{"compound": "amorphous In-Zn oxide (In:Zn = 2:1)", "system": "O atom (bonded to 4 In; 3.78 Å from the defect) (the higher in coupling of 2 such) at interstitial H (charge -1; as a hydroxyl; nearest metals In at 2.4 Å, In at 2.7 Å, In at 2.7 Å, In at 2.8 Å and Zn at 2.8 Å)", "method": "LAK on r2SCAN geometries", "remark": "such values missed their lab check; a learned potential made the glass; the structure isn't a minimum in HSE06; it may ionize in a larger cell; metals trap two of the electrons, and in HSE06 such forms are almost never as stable as charge +1", "quadrupole coupling C_Q of ¹⁷O [MHz]": 2.54}